With r2SCAN ΔSCF on r2SCAN+rVV10 geometries, we obtain for a Cl atom (bonded to Si, and to Ni of the surface) of intact adsorbed SiCl2 on bare NiSi(010), in the setting Pnma, whose b is the shortest axis (coverage 0.89 per nm²) (remark: not checked against measurements; the thin slab distorts; the surface is metastable, as it has a lower form; at best metastable, as a reacted form is lower) a Cl 2p3/2 binding energy shift relative to Cl bonded to Si in gas-phase SiCl2 (work function of the adsorbate-free surface added) of -2.18 eV, a Cl 2p3/2 BE shift, initial-state part (adsorbate-free surface WF added, reference: Cl bonded to Si in gas-phase SiCl2) of 0.37 eV and an electronic relaxation part of the work-function-corrected chlorine 2p3/2 XPS shift vs. Cl attached to Si in SiCl2 vapour (Φ of the adsorbate-free surface added) of -2.55 eV. With PBEsol ΔSCF on r2SCAN+rVV10 geometries, we obtain for a Cl atom (in C2H6ClSi; bonded to Si, and to Ir of the surface) of reacted SiMe2Cl2 (split into C2H6ClSi (on Ir and O) and Cl (on Ir)) on 0.25 ML O(fcc)/Ir(111)-(2×2) (coverage = 0.98/nm2) (remark: not checked against measurements; other products may be lower) a core-level Cl 2p3/2 binding-energy shift (relative to Cl bonded to Si in gaseous SiMe2Cl2, after adding the adsorbate-free surface's work function) of -1.04 eV. With PBEsol ΔSCF on r2SCAN+rVV10 geometries, we obtain for a Cl atom (in Cl3Si; bonded to Si, and to Zn of the surface) of reacted SiCl4 (split into Cl3Si (on S and Zn) and Cl (on Zn)) on bare zinc-blende ZnS(110) (coverage = 0.82/nm2) (remark: not checked against measurements; other products may be lower) a Cl 2p3/2 binding energy minus that of Cl bonded to Si in gaseous SiCl4 of -1.53 eV. With PBEsol ΔSCF on r2SCAN+rVV10 geometries, we obtain for a Cl atom (bonded to Ta) of intact adsorbed TaCl5 on am-HfO2 with a surface OH concentration of 6.7 per nm² (coverage = 0.84/nm2) (remark: not checked against measurements; one small patch, and a learned potential made the glass; a bond of the surface opens) a Cl 2p3/2 binding energy shift with respect to the mean Cl bonded to Ta in the free TaCl5 molecule (5 atoms) of -2.29 eV.